Simulation summary

TASK gives β-MgPd3 (remark: not checked against measurements) a Fermi surface area summed over both spins of 33.8 Å⁻², a mean Fermi velocity of 6.90 ×10⁵ m/s and a density of states at the Fermi level of 0.769 states/(eV atom).
PBEsol gives B2 IrAl [Pm-3m] (remark: not checked against measurements) a Fermi surface area summed over both spins of 13.4 Å⁻², a mean Fermi velocity of 9.03 ×10⁵ m/s and a density of states at the Fermi level of 0.194 states/(eV atom).
RPBE gives Ta2AlC MAX phase (remark: not checked against measurements) a Fermi surface area summed over both spins of 22.3 Å⁻², a mean Fermi velocity of 6.42 ×10⁵ m/s and a density of states at the Fermi level of 0.361 states/(eV atom).
TASK gives HfCo2Si2 [I4/mmm, tetragonal] (remark: not checked against measurements) a Fermi surface area summed over both spins of 23.9 Å⁻², a mean Fermi velocity of 5.58 ×10⁵ m/s and a density of states at the Fermi level of 0.382 states/(eV atom).
r2SCAN + spin-orbit coupling gives Li2RhGa [F-43m, cubic] (remark: not checked against measurements) a Fermi surface area summed over both spins of 31.9 Å⁻², a mean Fermi velocity of 8.63 ×10⁵ m/s and a density of states at the Fermi level of 0.309 states/(eV atom).
RPBE gives beta-LiAl [Fd-3m] (remark: not checked against measurements) a Fermi surface area summed over both spins of 9.53 Å⁻², a mean Fermi velocity of 5.94 ×10⁵ m/s and a density of states at the Fermi level of 0.214 states/(eV atom).
r2SCAN + spin-orbit coupling gives NiAs-type NiSb (remark: not checked against measurements) a Fermi surface area summed over both spins of 29.9 Å⁻², a mean Fermi velocity of 8.30 ×10⁵ m/s and a density of states at the Fermi level of 0.417 states/(eV atom).
PBEsol predicts that Os2Al3 [I4/mmm, tetragonal] (remark: not checked against measurements) has a Fermi surface area summed over both spins of 20.3 Å⁻², a mean Fermi velocity of 5.98 ×10⁵ m/s and a density of states at the Fermi level of 0.340 states/(eV atom).
RPBE gives CuBe2 [Fd-3m, cubic] (remark: not checked against measurements) a Fermi surface area summed over both spins of 22.8 Å⁻², a mean Fermi velocity of 8.92 ×10⁵ m/s and a density of states at the Fermi level of 0.154 states/(eV atom).
HSE06 gives B2 MgAu (remark: not checked against measurements) a Fermi surface area summed over both spins of 34.6 Å⁻², a mean Fermi velocity of 15.9 ×10⁵ m/s and a density of states at the Fermi level of 0.242 states/(eV atom).
RPBE gives MgAu2Ga [P6_3/mmc, hexagonal] (remark: not checked against measurements) a Fermi surface area summed over both spins of 20.8 Å⁻², a mean Fermi velocity of 11.3 ×10⁵ m/s and a density of states at the Fermi level of 0.234 states/(eV atom).
LAK gives CrB-type CaSi (remark: not checked against measurements) a Fermi surface area summed over both spins of 8.62 Å⁻², a mean Fermi velocity of 4.61 ×10⁵ m/s and a density of states at the Fermi level of 0.316 states/(eV atom).